First-principles data

At the GGA-PBEsol level, Hf5C3Sn2 (P-1, No. 2) shows an average DOS within approximately ±0.4 eV of the Fermi level of 0.270 states/eV per atom.